DFT results

Q: What does HSE06 with independent particles give for ZrOS (P213) (wavelength: 155)?
A: The HSE06 absorption coefficient at 155 nm is 138.93 per μm, the electronic dielectric constant ε_∞ (HSE06, IPA) is 6.31 and the Abbe number ν_d calculated with HSE06 bands is 18.7.